Calculated properties

crystal	symmetry	system	theory	remark	result
MgZn7Se8	F-43m	Pt interstitial defect, atomically ordered alloy	DD-RSH-CAM	a lower state may be missing; this method missed its lab check on levels	luminescence band width at 300 K for capture of an electron by the defect with charge +1 0.30 eV
cyclo[CH(SiH3)CHCHCHCH]* -> (Cp)* + SiH3* on Si-terminated Mo5Si3(110)	-	-	harmonic transition-state theory on RPBE//rev-vdW-DF2	it probably has a faster way to split	200 °C forward rate constant, log10(k/s⁻¹) 2.3; 300 °C forward rate constant, log10(k/s⁻¹) 4.3; 400 °C forward rate constant, log10(k/s⁻¹) 5.8; log10 of the reverse rate coefficient in s⁻¹ per surface site at 300 °C, for unit coverages of the reacting species 0.6; log₁₀ of the surface reaction probability per collision from the gas phase at 300 °C -11.8
zinc blende InP	F-43m	Li atom occupying an In lattice site, charge -2, Td symmetry, local vibrational mode: the 3rd highest of 3, 3-fold degenerate, in a phonon gap	DFT-r2SCAN	-	fraction of the mode's kinetic energy on a nearby In atom (2nd largest contribution among 3 such atoms) 0.03; modal KE fraction (nearby In, 3rd highest value of 3) 0.03
SiHCl2* on Si-terminated IrSi(011) (b < a < c) at a preadsorbed Si coverage of 7.6 nm⁻²	-	1.57 nm² of surface per periodic cell	rev-vdW-DF2	this method missed its lab check on clean surfaces; a pose with a barely broken bond is lower; an adsorbed state may be short-lived	E_form (ref. HCl(g), SiH4(g), H2(g)) -2.49 eV; weakening of adsorption relative to the clean surface (positive if weaker) 0.82 eV
hexagonal La2O3	P-3m1	complex formed by a F atom occupying an O lattice site and a missing O atom, charge -1, spin 1, on the O site with 6 La at a mean 2.73 Å and the O site with 4 La at a mean 2.39 Å, about Cs symmetry, nucleus: La with 5 O at 2.31 to 2.84 Å and 1 F at 2.95 Å, 3.81 Å from the atom with the most spin, mean of 2 alike	PBEsol on HSE06 geometries	hardly checked against measurements for such a metal; the orbital term is left out, and may be large; the isotropic part lacks core polarization	A_iso(¹³⁹La) 16.4 MHz; axial component T of the ¹³⁹La A-tensor (A∥ = a_iso + 2T) -6.54 MHz
a-InGaZnO (In:Ga:Zn = 4:1:1)	-	Zn atom (bonded to 5 O at 1.99 to 2.23 Å), pristine, quenched model 5	DFT-r2SCAN	such values missed their lab check; a learned potential made the glass; the sign means little, as η is near 1	QCC C_Q for Zn-67 8.3 MHz; quadrupole asymmetry parameter η 0.90
V_O near the interface of orthorhombic Hf0.5Zr0.5O2 with its (100) face on amorphous Al2O3	-	0.1 Å into the orthorhombic Hf0.5Zr0.5O2 from interface 2, at a site bonded to 1 Al + 1 Hf + 1 Zr, Fermi level at the VBM of orthorhombic Hf0.5Zr0.5O2, against O2 molecules	DFT-r2SCAN	one site in one model; not checked against measurements	defect formation energy in charge state +2 -0.36 eV; defect formation energy in charge state +1 3.42 eV; defect formation energy in charge state 0 6.64 eV
cubic Y2O3	-	Bi atom occupying an Y lattice site, charge -1, spin 1/2, on the Y site with 6 O at a mean 2.28 Å, about C3 symmetry, nucleus: O with 3 Y at 2.20 to 2.30 Å and 1 Bi at 2.37 Å, 2.37 Å from the atom with the most spin, mean of 3 alike	PBEsol on HSE06 geometries	this charge is never the stable one	¹⁷O isotropic hyperfine coupling constant -20.3 MHz; uniaxial hyperfine constant b of the oxygen-17 nucleus (A∥ = a + 2b) -6.52 MHz; ¹⁷O CQ -2.17 MHz; spin density integrated over the atom's Voronoi cell 0.060 electrons
amorphous Al2SiO5	-	one Ne atom, at one cell's lowest site, centred 2.59 Å from the nearest atom of the undisturbed glass, closest contact Ne to O 2.64 Å	r²SCAN+rVV10	not checked against measurements; a learned potential made the glass	gas insertion energy E_ins (w.r.t. the free gas, negative for binding) -0.06 eV; zero-point energy correction to the solution energy 0.02 eV
amorphous In-Zn oxide (In:Zn = 2:1)	-	O atom (neighbours In at 2.17 Å (which has 5 O), In at 2.18 Å (4 O), In at 2.26 Å (6 O), In at 2.30 Å (6 O); 3.77 Å from the defect) at an O vacancy (charge 0; the missing O was bonded to 2 In and 1 Zn; nearest metals In at 1.5 Å, In at 1.9 Å, Zn at 2.1 Å, Zn at 3.6 Å and In at 3.6 Å)	LAK on r²SCAN geometries	such values missed their lab check; a learned potential made the glass; includes a lasting rearrangement of the glass	¹⁷O quadrupolar coupling constant C_Q -1.39 MHz; quadrupole asymmetry parameter η 0.12
ferroelectric LiTaO3	R3c	As interstitial defect	DD-RSH-CAM	a lower state may be missing; the guest may have taken a host atom's site; this method missed its lab check	most positive thermodynamically stable charge state 5 e
amorphous In-Zn mixed oxide with a molar In-to-Zn ratio of 5:1	-	O atom (bonded to 4 In; 3.37 Å from the defect) at an O vacancy (charge +2; the missing O was bonded to 4 In; nearest metals In at 2.1 Å, In at 2.4 Å, In at 2.6 Å, In at 3.1 Å and In at 3.1 Å)	LAK on r²SCAN geometries	such values missed their lab check; a learned potential made the glass	¹⁷O quadrupolar coupling constant C_Q -1.98 MHz
Si–O bond cleavage in Si(OH)2F-OSi(OH)3 (a cluster model of SiO2) by HF2⁻ in aqueous solution	-	4 additional explicit water molecules, 1 M etchant, associative mechanism	r²SCAN-D4/SMD//B3LYP-D4	this method missed its lab check; the change with temperature is unreliable; the vibrations don't confirm a saddle	base-10 logarithm of the per-bond Eyring rate in s⁻¹ at 80 °C and an etchant concentration of 1 mol L⁻¹ 6.6
zinc-blende GaAs	F-43m	Mg on Ga's site next to a vacancy of As, charge +1, spin 1/2, about C3v symmetry, nucleus: As with 4 Ga at 2.45 to 2.46 Å, 6.03 Å from the atom with the most spin, mean of 6 alike	DD-PBE0 on HSE06 geometries	this charge is never the stable one; not fully relaxed	⁷⁵As NQCC 10.5 MHz; spin density integrated over the atom's Voronoi cell 0.004 electrons
C interstitial at the asymmetric Σ75 (3 -4 0)/(2 -11 10) grain boundary in fcc Ir (misorientation 52.2°)	-	site ranked 113 of 160 by stability with a machine-learned interatomic potential (1 = most stable), 0.9 solute atoms/nm²	PBEsol + Landauer transport	the same calculation in r2SCAN missed its lab check on pure metals' clean boundaries	excess specific resistance relative to the clean boundary 0.055 fΩ m²; RA 0.628 fΩ m²; average reflection probability R for electrons incident from the (3 -4 0) grain 56.5 %; average reflection probability R for electrons incident from the (2 -11 10) grain 55.9 %; G/A (Landauer) 0.8954 ×10¹⁵ S/m²
gaseous Mg(O2CH)2	-	name: bis(formato)magnesium	binary-encounter-Bethe (BEB) theory on G0W0 levels//ωB97X-D3(BJ)	not checked against measurements	total cross section for ionization by electron impact at 12 eV 0.00499 Å²; total cross section for ionization by electron impact at 15 eV 0.905 Å²; total cross section for ionization by electron impact at 20 eV 3.01 Å²; total cross section for ionization by electron impact at 30 eV 6.70 Å²; total cross section for ionization by electron impact at 50 eV 10.3 Å²; total cross section for ionization by electron impact at 70 eV 11.6 Å²